Simulation summary

r²SCAN+U shifted to the HSE06 gap predicts that MgCrAs2O7 (space group #14) has a refractive index in the long-wavelength limit of 1.77, an optical permittivity ε_opt of 3.13, a real part of the complex refractive index at 589 nm of 1.80, a static electronic birefringence of 0.052, an optical birefringence at 589 nm of 0.050 and a constringence of 34.
r²SCAN+rVV10 shifted to the HSE06 gap gives C4H6LiN3O6 (space group #2) a refractive index in the long-wavelength limit of 1.68, an optical permittivity ε_opt of 2.83, a real part of the complex refractive index at 589 nm of 1.71, a static electronic birefringence of 0.378, an optical birefringence at 589 nm of 0.407 and a constringence of 34.
r²SCAN shifted to the HSE06 gap with spin–orbit coupling predicts that BaSr3Te4 (space group #221) has a refractive index in the long-wavelength limit of 2.33, an optical permittivity ε_opt of 5.44, a real part of the complex refractive index at 589 nm of 2.53, a threshold energy for direct absorption of 1 per micrometer of 2.68 eV, a theoretical offset of the absorption onset above the band gap of 0.55 eV and a threshold energy for direct absorption of 10 per micrometer of 3.19 eV.
r²SCAN shifted to the HSE06 gap gives AgNbO3 (space group #57) a refractive index in the long-wavelength limit of 2.36, an optical permittivity ε_opt of 5.55, a real part of the complex refractive index at 589 nm of 2.46, a static electronic birefringence of 0.082, an optical birefringence at 589 nm of 0.104 and a constringence of 16.
r²SCAN+U shifted to the HSE06 gap gives YMoO3 (space group #62) a refractive index in the long-wavelength limit of 2.26, an optical permittivity ε_opt of 5.12, a real part of the complex refractive index at 589 nm of 2.35, a static electronic birefringence of 0.084, an optical birefringence at 589 nm of 0.105 and a constringence of 16.
r²SCAN+rVV10 shifted to the HSE06 gap gives Cs2Pd3S4 (space group #194) a refractive index in the long-wavelength limit of 2.45, an optical permittivity ε_opt of 5.99, a real part of the complex refractive index at 589 nm of 2.73, a static electronic birefringence of 0.026, an optical birefringence at 589 nm of 0.105 and a threshold energy for direct absorption of 1 per micrometer of 2.54 eV.
r²SCAN shifted to the HSE06 gap gives NaLi3Ce2Se6 (space group #12) a refractive index in the long-wavelength limit of 2.73, an optical permittivity ε_opt of 7.45, a real part of the complex refractive index at 589 nm of 3.26, a static electronic birefringence of 0.266, an optical birefringence at 589 nm of 0.384 and a threshold energy for direct absorption of 1 per micrometer of 1.55 eV.
r²SCAN shifted to the HSE06 gap gives Cs2TlIrF6 (space group Fm-3m) a refractive index in the long-wavelength limit of 1.68, an optical permittivity ε_opt of 2.84, a real part of the complex refractive index at 589 nm of 1.71, a constringence of 41, a threshold energy for direct absorption of 1 per micrometer of 4.23 eV and a theoretical offset of the absorption onset above the band gap of 0.04 eV.
r²SCAN shifted to the HSE06 gap predicts that Fr4KLiGa2F12 (space group #166) has a refractive index in the long-wavelength limit of 1.53, an optical permittivity ε_opt of 2.33, a real part of the complex refractive index at 589 nm of 1.53, a static electronic birefringence of 0.000, an optical birefringence at 589 nm of 0.000 and a constringence of 90.
r²SCAN+U shifted to the HSE06 gap predicts that Li4MnSi2O7 (space group #9) has a refractive index in the long-wavelength limit of 1.63, an optical permittivity ε_opt of 2.66, a real part of the complex refractive index at 589 nm of 1.65, a static electronic birefringence of 0.013, an optical birefringence at 589 nm of 0.013 and a constringence of 62.
r²SCAN+rVV10 shifted to the HSE06 gap gives Ca2Sn2Se5 (space group #36) a refractive index in the long-wavelength limit of 2.97, an optical permittivity ε_opt of 8.79, a real part of the complex refractive index at 589 nm of 3.07, a static electronic birefringence of 0.123, an optical birefringence at 589 nm of 0.271 and a threshold energy for direct absorption of 1 per micrometer of 1.00 eV.
r²SCAN+rVV10 shifted to the HSE06 gap predicts that Cu2MnSnTe4 (space group I-42m) has a refractive index in the long-wavelength limit of 3.41, an optical permittivity ε_opt of 11.6, a real part of the complex refractive index at 589 nm of 3.11, a static electronic birefringence of 0.182, an optical birefringence at 589 nm of 0.293 and a threshold energy for direct absorption of 1 per micrometer of 0.85 eV.
r²SCAN+rVV10 shifted to the HSE06 gap gives Ca5Sb2As2 (space group #64) a refractive index in the long-wavelength limit of 3.11, an optical permittivity ε_opt of 9.70, a real part of the complex refractive index at 589 nm of 3.66, a static electronic birefringence of 0.193, an optical birefringence at 589 nm of 0.213 and a threshold energy for direct absorption of 1 per micrometer of 1.21 eV.
r²SCAN+U shifted to the HSE06 gap gives Y2MnCrO6 (space group #14) a refractive index in the long-wavelength limit of 2.15, an optical permittivity ε_opt of 4.62, a real part of the complex refractive index at 589 nm of 2.23, a static electronic birefringence of 0.060, an optical birefringence at 589 nm of 0.066 and a threshold energy for direct absorption of 1 per micrometer of 2.76 eV.
r²SCAN shifted to the HSE06 gap gives CsErP2O7 (space group #14) a refractive index in the long-wavelength limit of 1.59, an optical permittivity ε_opt of 2.52, a real part of the complex refractive index at 589 nm of 1.60, a static electronic birefringence of 0.017, an optical birefringence at 589 nm of 0.018 and a constringence of 73.
r²SCAN shifted to the HSE06 gap gives CsH3F4 (space group #167) a refractive index in the long-wavelength limit of 1.36, an optical permittivity ε_opt of 1.85, a real part of the complex refractive index at 589 nm of 1.36, a static electronic birefringence of 0.028, an optical birefringence at 589 nm of 0.029 and a constringence of 110.
r²SCAN+rVV10 shifted to the HSE06 gap gives C8H20AuClN4O2 (space group #15) a refractive index in the long-wavelength limit of 1.70, an optical permittivity ε_opt of 2.90, a real part of the complex refractive index at 589 nm of 1.73, a static electronic birefringence of 0.109, an optical birefringence at 589 nm of 0.120 and a constringence of 36.
r²SCAN shifted to the HSE06 gap gives Cs2K2B10O17 (space group #15) a refractive index in the long-wavelength limit of 1.54, an optical permittivity ε_opt of 2.38, a real part of the complex refractive index at 589 nm of 1.55, a static electronic birefringence of 0.054, an optical birefringence at 589 nm of 0.056 and a constringence of 79.
r²SCAN+rVV10 shifted to the HSE06 gap gives C30H18N4O6 (space group #1) a refractive index in the long-wavelength limit of 1.91, an optical permittivity ε_opt of 3.64, a real part of the complex refractive index at 589 nm of 2.02, a static electronic birefringence of 0.335, an optical birefringence at 589 nm of 0.441 and a threshold energy for direct absorption of 1 per micrometer of 2.69 eV.
r²SCAN+rVV10 shifted to the HSE06 gap predicts that K2P2S6 (space group #71) has a refractive index in the long-wavelength limit of 2.11, an optical permittivity ε_opt of 4.45, a real part of the complex refractive index at 589 nm of 2.21, a static electronic birefringence of 0.207, an optical birefringence at 589 nm of 0.259 and a threshold energy for direct absorption of 1 per micrometer of 2.91 eV.
r²SCAN shifted to the HSE06 gap gives K3NaCu2F9 (space group #164) a refractive index in the long-wavelength limit of 2.28, an optical permittivity ε_opt of 5.21, a static electronic birefringence of 1.446, an optical birefringence at 589 nm of 2.283, a threshold energy for direct absorption of 1 per micrometer of 1.08 eV and a theoretical offset of the absorption onset above the band gap of 0.06 eV.
r²SCAN+rVV10 shifted to the HSE06 gap gives Na2PuBr5 (space group #63) a refractive index in the long-wavelength limit of 1.65, an optical permittivity ε_opt of 2.72, a real part of the complex refractive index at 589 nm of 1.67, a static electronic birefringence of 0.039, an optical birefringence at 589 nm of 0.041 and a constringence of 40.
r²SCAN+rVV10 shifted to the HSE06 gap predicts that K3Tl2US6 (space group P-1) has a refractive index in the long-wavelength limit of 3.07, an optical permittivity ε_opt of 9.43, a real part of the complex refractive index at 589 nm of 2.42, a static electronic birefringence of 1.045, an optical birefringence at 589 nm of 0.256 and a threshold energy for direct absorption of 1 per micrometer of 0.76 eV.
r²SCAN+U shifted to the HSE06 gap gives BaYMnO4 (space group Pnma) a refractive index in the long-wavelength limit of 2.22, an optical permittivity ε_opt of 4.91, a static electronic birefringence of 0.155, an optical birefringence at 589 nm of 0.456, a threshold energy for direct absorption of 1 per micrometer of 1.99 eV and a theoretical offset of the absorption onset above the band gap of 0.00 eV.